| crystal | symmetry | method | electron band mass [mₑ] |
|---|---|---|---|
| K4PdP2S8 | P-1 | r2SCAN+rVV10 | 2.90 |
| RbKAuSb | Ama2 | r2SCAN+rVV10 | 0.41 |
| FeSeS | P2₁/c | r²SCAN | 1.70 |
| Y₆PdBr₁₀ | P1̄ | r2SCAN+rVV10 | 0.66 |
| C₁₀H₁₄CuO₄ | P2₁/c | r2SCAN+rVV10 | 47.00 |
| Cs₄CaCl₆ | R3̄c | r2SCAN+rVV10 | 0.49 |
| Tl2CuSnS4 | I-4 | r2SCAN+rVV10 | 3.70 |
| In2ZrS3 | P21/m | r2SCAN+rVV10 | 0.70 |
| cubanite (CuFe₂S₃) | Pnma | r²SCAN | 2.30 |
| RbGaSi₃O₈ | P1̄ | r²SCAN | 0.50 |
| Ba3GeN | C2/m | r2SCAN+rVV10 | 0.60 |
| SrP₄ | P2₁/c | r2SCAN+rVV10 | 0.81 |